formula & symmetry & case & method & remark & calculated electronic band gap [eV] & observed \\
\hline
InAlPAs & P3m1, No. 156 & - & HSEsol & - & 1.35 & - \\
AlInO3 & P6_3/mmc, No. 194 & - & PBE & - & 2.35 & - \\
A-lanthana & - & pressure: 3 GPa & PBE0@PBE & - & 6.44 & La2O3 (P-3m1) at ambient pressure: band gap 5.4 eV \\
double perovskite Cs2CuBiCl6 & Fm-3m & at 4 GPa & PBEsol & - & 0.84 & - \\
beta-tridymite SiO2 & P63/mmc & +2% biaxial strain in the (0001) plane & HSE06@PBE & - & 7.02 & unstrained SiO2 (amorphous, fused silica): band gap 8.9 eV \\
Se5Te & C2, No. 5 & -1.5% equibiaxial strain in (010) & PBE0@PBE & - & 1.45 & - \\
ordered Sn0.125Si0.875C & P3m1, No. 156 & under +3% shear between [0001] and [1-100] & HSE06@PBE & - & 1.66 & - \\
GeAs2STe3 & - & sheet, on the lattice of GeSb2STe3 & LDA & doubtful: the gap is so narrow that the bands may be crossed or inverted & 0.09 & - \\